According to DD-r2SCAN, oxygen-site tellurium (TeO) in alpha-Al2O3 [R-3c] (net magnetization 0 μB (q = +4), 1 μB (q = +3)) (remark: it has rearranged away from the named sites; one charge is never the lowest (negative U); an unsure charge correction) has a (4+/3+) transition level above the valence band of 4.42 eV and a (4+/3+) transition level below the conduction band of 5.73 eV. According to r2SCAN meta-GGA, an O atom (neighbours Zn at 1.91 Å (which has 4 O), In at 2.09 Å (5 O), In at 2.10 Å (5 O); 1.72 Å from the defect) at an O vacancy (charge +2; the missing O was bonded to 3 In and 1 Zn; nearest metals Zn at 2.4 Å, In at 2.4 Å, In at 2.5 Å, In at 2.7 Å and In at 2.9 Å) in a-InGaZnO (In:Ga:Zn = 1:3:6) (remark: such values missed their lab check; a learned potential made the glass; includes a lasting rearrangement of the glass) has an electric quadrupole coupling constant C_Q of the O-17 nucleus of 5.04 MHz and a quadrupole asymmetry parameter η of 0.17. According to B2GP-PLYP-D3(BJ)//ωB97X-D3(BJ), gaseous Cr(CO)4(NCMe) (name: (acetonitrile)tetracarbonylchromium) (remark: not checked against measurements; the double hybrid and the other functionals disagree; spin-contaminated) has a vertical electron affinity (VEA) of -0.20 eV. According to rev-vdW-DF2, Mo(PhEt) adsorbed on Mo(321) precovered with 13.2 O per nm² (1.67 nm² cell, PhEt: ethylbenzene) (remark: this method missed its lab check on clean surfaces; the layer has a lower arrangement that the search missed) has a formation energy relative to Mo(s), CH4(g) and H2(g) of 5.53 eV. According to HSE06 hybrid DFT, the zinc-beryllium pair (ZnGa–BeGa) in GaN (charge -1, spin 1/2, about C1 symmetry, nucleus: N with 1 Be at 1.83 Å and 3 Ga at 1.94 to 1.95 Å, 2.82 Å from the atom with the most spin) has a principal component of A(¹⁴N) with the smallest absolute value of 7.55 MHz, an intermediate-magnitude principal value of the ¹⁴N hyperfine tensor of 7.61 MHz, a largest-magnitude principal component of the nitrogen-14 hyperfine interaction of 19.3 MHz and a core-polarization correction to the ¹⁴N Fermi-contact hyperfine coupling of -3.76 MHz. At the ωB97X-D3(BJ) level, gaseous Mo(OOSi(OSiH3)3)(OH)Cl4 shows a molecular dipole moment of 3.79 D. At the r2SCAN+rVV10 level, an isolated Mn adatom on Al(111) under 1.5% biaxial compressive strain (remark: not checked against measurements) shows an adatom migration barrier for hopping in the most favourable direction of 0.034 eV. At the LDA on r2SCAN+rVV10 geometries level, a vacuum-separated Hf0.5Zr0.5O2 (101) slab containing 8 cation planes and constructed from the non-centrosymmetric orthorhombic structure (space group Pca2_1) (polar axis along c, alternating Hf and Zr planes, 1 HF adsorbed per 37 Å² surface cell on each side) (remark: not checked against measurements; it may have no barrier to the lower form; sensitive to the arrangement of H; only metastable) shows an electron potential energy in vacuum outside the positive polar surface minus that outside the negative one of -2.01 eV. At the GGA-PBEsol level, wurtzite AlN with 16.7% Zn and 16.7% Ti on the cation sublattice ((0001) epitaxial film, biaxial strain of -1%, alloy modelled by one Al32Zn8Ti8N48 SQS, spatially uniform P reversal passing through hexagonal BN-like layers) (remark: not checked against measurements) shows an energy barrier to polarisation reversal, ΔEb of 365.0 meV per formula unit, a ΔE(reversed − initial), same dopant site occupancy of -2.2 meV per formula unit and a switched charge density along c divided by two (Ps) of 133.1 μC cm⁻². At the transition-state theory on RPBE with r2SCAN+rVV10's prefactor level, a Ta monomer at a close-packed step on Pt(100) (remark: the same calculation in r2SCAN+rVV10 missed its lab check on barriers; the adatom is metastable, as it's lower once it enters or rearranges the surface) shows a periphery-diffusion hopping rate per path along the foot of the step at 25 °C of 3.8e-05 s⁻¹, a periphery-diffusion hopping rate per path along the foot of the step at 100 °C of 0.097 s⁻¹, a periphery-diffusion hopping rate per path along the foot of the step at 250 °C of 760 s⁻¹ and a periphery-diffusion hopping rate per path along the foot of the step at 400 °C of 110000 s⁻¹. According to HSE06 hybrid DFT, monoclinic P21/c HfO2 with 6.25% cation-site Tm doping and 1.56% of O sites vacant for charge compensation (fully relaxed, single Hf30Tm2O63 SQS) (remark: not checked against measurements) has a pseudocubic short-axis length of 5.145 Å, a pseudocubic lattice parameter bpc, with apc ≤ bpc ≤ cpc of 5.190 Å and a largest of the three pseudocubic cell lengths of 5.313 Å. According to HISS, interstitial hydrogen in amorphous SnO2 (156-atom model no. 2, EF = E_CBM, chemical potential from ½H2) (remark: a learned potential made the glass; not checked against measurements; includes a lasting rearrangement of the glass) has a lowest formation energy over all sites for a hydroxyl next to two trapped electrons at charge -1 of -1.00 eV. At the PBE0-D4//rev-vdW-DF2 level, Os(CO)4Cl2 (solid) (molecular crystal in the C2/c structure, primitive cell of 2 formula units) (remark: the same calculation in rev-vdW-DF2 missed its lab check on differences between like compounds; melting and decomposition are ignored; this method overstates metal-organics' vapor pressures, on average over tenfold) shows a log10(p_vap/Pa) at 0 °C of -2.5, a log10(p_vap/Pa) at 25 °C of -0.9, a log10(p_vap/Pa) at 50 °C of 0.4, a log10(p_vap/Pa) at 100 °C of 2.4 and a T_sub at a vapor pressure of 1 Torr of 366 K. At the r2SCAN meta-GGA level, 4H-SiC (P63mc) with Cd on 6.25% of the C sites (3.0×10²¹ cm⁻³) (periodic array of neutral dopants, site beside 4 Si (hexagonal), at the undoped r2SCAN lattice, site symmetry 3m, no spin-orbit coupling) (remark: not checked against measurements; the structure may be peculiar to so small a cell; another form is close in energy, and other methods may prefer it) shows a relative valence-band velocity after folding correction, at a hole filling of one per dopant of 0.73, a spectral weight retained by the unfolded valence band at the level one hole per dopant would reach of 64 %, a Cd orbital weight in the valence band at EF for one hole per dopant of 0.3 % and an original-atom share of the valence band before doping at the one-hole-per-dopant level of 4.6 %. At the r2SCAN meta-GGA level, a Zn atom (bonded to 4 O; 3.63 Å from the defect) at an O vacancy (charge +2; the missing O was bonded to 1 In, 1 Ga and 2 Zn; nearest metals Ga at 2.0 Å, Zn at 2.1 Å, Zn at 2.5 Å, In at 2.7 Å and Ga at 3.5 Å) in a-InGaZnO (In:Ga:Zn = 1:3:2) (remark: such values missed their lab check; a learned potential made the glass; includes a lasting rearrangement of the glass) shows a ⁶⁷Zn quadrupole coupling constant (C_Q) of 22.5 MHz and a quadrupole asymmetry parameter η of 0.54. At the HSE06 hybrid DFT level, Be on Ga's site next to Ti on Ga's site in β-Ga2O3 [C2/m] (in its lowest form at each charge) (remark: the supercell may bias an open shell's anisotropy; its two charges lie on unlike sites or axes; not checked against measurements) shows a thermodynamic transition level ε(+1/0) relative to the valence band maximum at a hydrostatic volumetric strain of -1.5% of 0.654 eV, a thermodynamic transition level ε(+1/0) relative to the valence band maximum at a hydrostatic volumetric strain of +1.5% of 0.691 eV, a defect level E(+1/0) − Ev, (001) biaxial strain of -2% of 0.673 eV, a defect level E(+1/0) − Ev, (001) biaxial strain of +2% of 0.581 eV, a defect level E(+1/0) − Ev, uniaxially stressed along [100] to -1% strain of 0.692 eV and a defect level E(+1/0) − Ev, uniaxially stressed along [100] to +1% strain of 0.654 eV.